## nitrogen substituting for oxygen in amorphous InGaZnO$_4$, mean over 3 sites with 2 In + 1 Ga + 1 Zn around the replaced O
HSE06 results
remark: a learned potential made the glass; not checked against measurements, and a related check on crystals missed; the RPA puts such levels lower in energy
charge-state transition level (+/−) under the CBM: 0.89 eV